Calculated properties

When orthorhombic Pd2PtAg (space group Pmmm, orthorhombic) (spin-orbit: if heavy) is calculated with Ziman's formula (on r2SCAN's electron-phonon coupling, with PBEsol's spin-orbit correction), the rise of the phonon-limited resistivity with temperature at 300 K in r2SCAN, with any correction for spin-orbit coupling is 0.351 % per K.
When cubic ScHf3N4 (space group Pm-3m, cubic) is calculated with Ziman's formula (on r2SCAN's electron-phonon coupling, with PBEsol's spin-orbit correction), the rise of the phonon-limited resistivity with temperature at 300 K in r2SCAN, with any correction for spin-orbit coupling is 0.431 % per K.
We ran Ziman's formula (on r2SCAN's electron-phonon coupling, with PBEsol's spin-orbit correction) on orthorhombic CaPtIn2 (space group Cmcm, orthorhombic) and found that its rise of the phonon-limited resistivity with temperature at 300 K in r2SCAN, with any correction for spin-orbit coupling is 0.348 % per K.
We ran Ziman's formula (on r2SCAN's electron-phonon coupling, with PBEsol's spin-orbit correction) on MgHf3N4 (space group Pm-3m) and found that its rise of the phonon-limited resistivity with temperature at 300 K in r2SCAN, with any correction for spin-orbit coupling is 0.424 % per K.
When tetragonal TaBe2B2 (space group I4/mmm, tetragonal) is calculated with Ziman's formula (on r2SCAN's electron-phonon coupling, with PBEsol's spin-orbit correction), the rise of the phonon-limited resistivity with temperature at 300 K in r2SCAN, with any correction for spin-orbit coupling is 0.481 % per K.
We ran Ziman's formula (on r2SCAN's electron-phonon coupling, with PBEsol's spin-orbit correction) on tetragonal BiIn3Te2 (space group I4/mmm, tetragonal) and found that its rise of the phonon-limited resistivity with temperature at 300 K in r2SCAN, with any correction for spin-orbit coupling is 0.340 % per K.
We ran Ziman's formula (on r2SCAN's electron-phonon coupling, with PBEsol's spin-orbit correction) on MgAuIn (space group F-43m) and found that its rise of the phonon-limited resistivity with temperature at 300 K in r2SCAN, with any correction for spin-orbit coupling is 0.352 % per K.
We ran Ziman's formula (on r2SCAN's electron-phonon coupling, with PBEsol's spin-orbit correction) on Pb5Te6 (space group C2/m) and found that its rise of the phonon-limited resistivity with temperature at 300 K in r2SCAN, with any correction for spin-orbit coupling is 0.337 % per K.
When orthorhombic NiPd2Te2 (space group Ibam, orthorhombic) is calculated with Ziman's formula (on r2SCAN's electron-phonon coupling, with PBEsol's spin-orbit correction), the rise of the phonon-limited resistivity with temperature at 300 K in r2SCAN, with any correction for spin-orbit coupling is 0.346 % per K.
When LuZrN2 (space group R-3m) is calculated with Ziman's formula (on r2SCAN's electron-phonon coupling, with PBEsol's spin-orbit correction), the rise of the phonon-limited resistivity with temperature at 300 K in r2SCAN, with any correction for spin-orbit coupling is 0.458 % per K.
We ran Ziman's formula (on r2SCAN's electron-phonon coupling, with PBEsol's spin-orbit correction) on NaCl-type ThN and found that its rise of the phonon-limited resistivity with temperature at 300 K in r2SCAN, with any correction for spin-orbit coupling is 0.391 % per K.
We ran Ziman's formula (on r2SCAN's electron-phonon coupling, with PBEsol's spin-orbit correction) on monoclinic La2Rh2Sn (space group C2/c, monoclinic) and found that its rise of the phonon-limited resistivity with temperature at 300 K in r2SCAN, with any correction for spin-orbit coupling is 0.342 % per K.
We ran Ziman's formula (on r2SCAN's electron-phonon coupling, with PBEsol's spin-orbit correction) on NaAuSn (space group Pnma) and found that its rise of the phonon-limited resistivity with temperature at 300 K in r2SCAN, with any correction for spin-orbit coupling is 0.343 % per K.
When rhombohedral CuTl2P (space group R3m, rhombohedral) is calculated with Ziman's formula (on r2SCAN's electron-phonon coupling, with PBEsol's spin-orbit correction), the rise of the phonon-limited resistivity with temperature at 300 K in r2SCAN, with any correction for spin-orbit coupling is 0.347 % per K.
We ran Ziman's formula (on r2SCAN's electron-phonon coupling, with PBEsol's spin-orbit correction) on hexagonal Hf3Cu4Ge2 (space group P-62m, hexagonal) and found that its rise of the phonon-limited resistivity with temperature at 300 K in r2SCAN, with any correction for spin-orbit coupling is 0.356 % per K.
We ran Ziman's formula (on r2SCAN's electron-phonon coupling, with PBEsol's spin-orbit correction) on tetragonal Ta3S2 (space group I4/mmm, tetragonal) and found that its rise of the phonon-limited resistivity with temperature at 300 K in r2SCAN, with any correction for spin-orbit coupling is 0.360 % per K.
When cubic TaNb (space group Pm-3m, cubic) (spin-orbit: if heavy) is calculated with Ziman's formula (on r2SCAN's electron-phonon coupling, with PBEsol's spin-orbit correction), the rise of the phonon-limited resistivity with temperature at 300 K in r2SCAN, with any correction for spin-orbit coupling is 0.353 % per K.
We ran Ziman's formula (on r2SCAN's electron-phonon coupling, with PBEsol's spin-orbit correction) on 1T-PtTe2 and found that its rise of the phonon-limited resistivity with temperature at 300 K in r2SCAN, with any correction for spin-orbit coupling is 0.349 % per K.
When LaCuSb2 (space group P4/nmm) is calculated with Ziman's formula (on r2SCAN's electron-phonon coupling, with PBEsol's spin-orbit correction), the rise of the phonon-limited resistivity with temperature at 300 K in r2SCAN, with any correction for spin-orbit coupling is 0.343 % per K.
When trigonal HfTaN (space group P3m1, trigonal) (spin-orbit: if heavy) is calculated with Ziman's formula (on r2SCAN's electron-phonon coupling, with PBEsol's spin-orbit correction), the rise of the phonon-limited resistivity with temperature at 300 K in r2SCAN, with any correction for spin-orbit coupling is 0.417 % per K.
When orthorhombic SrCa2Ir (space group Pnma, orthorhombic) (spin-orbit: if heavy) is calculated with Ziman's formula (on r2SCAN's electron-phonon coupling, with PBEsol's spin-orbit correction), the rise of the phonon-limited resistivity with temperature at 300 K in r2SCAN, with any correction for spin-orbit coupling is 0.344 % per K.
We ran Ziman's formula (on r2SCAN's electron-phonon coupling, with PBEsol's spin-orbit correction) on orthorhombic La3HgO2 (space group Immm, orthorhombic) and found that its rise of the phonon-limited resistivity with temperature at 300 K in r2SCAN, with any correction for spin-orbit coupling is 0.355 % per K.
We ran Ziman's formula (on r2SCAN's electron-phonon coupling, with PBEsol's spin-orbit correction) on cubic HfZn (space group Pm-3m, cubic) and found that its rise of the phonon-limited resistivity with temperature at 300 K in r2SCAN, with any correction for spin-orbit coupling is 0.348 % per K.
When L21 Cu2HfAl is calculated with Ziman's formula (on r2SCAN's electron-phonon coupling, with PBEsol's spin-orbit correction), the rise of the phonon-limited resistivity with temperature at 300 K in r2SCAN, with any correction for spin-orbit coupling is 0.353 % per K.
We ran Ziman's formula (on r2SCAN's electron-phonon coupling, with PBEsol's spin-orbit correction) on tetragonal ScPb (space group I4_1/amd, tetragonal) and found that its rise of the phonon-limited resistivity with temperature at 300 K in r2SCAN, with any correction for spin-orbit coupling is 0.357 % per K.
When orthorhombic Rh5Sn (space group Cmmm, orthorhombic) is calculated with Ziman's formula (on r2SCAN's electron-phonon coupling, with PBEsol's spin-orbit correction), the rise of the phonon-limited resistivity with temperature at 300 K in r2SCAN, with any correction for spin-orbit coupling is 0.364 % per K.
We ran Ziman's formula (on r2SCAN's electron-phonon coupling, with PBEsol's spin-orbit correction) on orthorhombic Sr3Au4Ge4 (space group Immm, orthorhombic) and found that its rise of the phonon-limited resistivity with temperature at 300 K in r2SCAN, with any correction for spin-orbit coupling is 0.343 % per K.
When ScTaC (space group Pmmn) is calculated with Ziman's formula (on r2SCAN's electron-phonon coupling, with PBEsol's spin-orbit correction), the rise of the phonon-limited resistivity with temperature at 300 K in r2SCAN, with any correction for spin-orbit coupling is 0.426 % per K.
When hexagonal Hf6IrSb2 (space group P-62m, hexagonal) is calculated with Ziman's formula (on r2SCAN's electron-phonon coupling, with PBEsol's spin-orbit correction), the rise of the phonon-limited resistivity with temperature at 300 K in r2SCAN, with any correction for spin-orbit coupling is 0.346 % per K.
We ran Ziman's formula (on r2SCAN's electron-phonon coupling, with PBEsol's spin-orbit correction) on orthorhombic Th5AsS4 (space group Immm, orthorhombic) and found that its rise of the phonon-limited resistivity with temperature at 300 K in r2SCAN, with any correction for spin-orbit coupling is 0.351 % per K.
When tetragonal HfVSi (space group P4/nmm, tetragonal) is calculated with Ziman's formula (on r2SCAN's electron-phonon coupling, with PBEsol's spin-orbit correction), the rise of the phonon-limited resistivity with temperature at 300 K in r2SCAN, with any correction for spin-orbit coupling is 0.402 % per K.
When monoclinic Hf2Zr2N3 (space group C2/m, monoclinic) is calculated with Ziman's formula (on r2SCAN's electron-phonon coupling, with PBEsol's spin-orbit correction), the rise of the phonon-limited resistivity with temperature at 300 K in r2SCAN, with any correction for spin-orbit coupling is 0.422 % per K.